DFT results

monoclinic HfO2 [P21/c], Mg on Hf's site next to Ta on Hf's site, charge -1 by DFT (r2SCAN) (remark: such values missed their lab check, which had only other elements) → initial-state Hf 4f core-level shift ΔE_B with respect to the perfect crystal for the atom at 3.2 Å from the defect centre -0.18 eV, initial-state Hf 4f core-level binding-energy shift relative to the perfect crystal (single atom 4.4 Å from the defect center, lower value of the 2 inequivalent sites at that distance) -0.38 eV, initial-state chemical shift of the hafnium 4f binding energy, referenced to the perfect lattice, for the atom with the higher value of 2 distinct kinds lying 4.4 Å from the centre of the defect -0.27 eV, initial-state Hf 4f core-level shift ΔE_B with respect to the perfect crystal for the atom at 5.1 Å from the defect centre -0.32 eV